DFT results

| crystal | space group | case | functional | result |
|---|---|---|---|---|
| Cd2SeTe | P-6m2, hexagonal | external pressure of 6 GPa | DFT (PBE) | a-axis lattice constant 4.049 Å; unit-cell edge length c 6.770 Å; mass per unit volume 7.451 g/cm3; average nearest-neighbor distance ⟨dNN⟩ 2.860 Å; distance from tellurium to the closest atom in its first coordination shell 2.941 Å; longest Te–X distance (X = first-shell neighbor) 2.941 Å |
| MoSeTe | P-6m2 | - | PBE+D3(BJ) | a-axis lattice constant 3.379 Å; unit-cell edge length c 13.19 Å; mass per unit volume 7.708 g/cm3; average nearest-neighbor distance ⟨dNN⟩ 2.621 Å |
| Co2NiSi6 | Fmmm, orthorhombic | - | DFT (PBEsol) | a-axis lattice constant 5.319 Å; length of lattice vector b 5.323 Å; unit-cell edge length c 16.02 Å; mass per unit volume 5.054 g/cm3; average nearest-neighbor distance ⟨dNN⟩ 2.294 Å |
| Eu3Ga4Si6 | P-3m1 | - | PBE+U | a-axis lattice constant 4.167 Å; unit-cell edge length c 19.16 Å |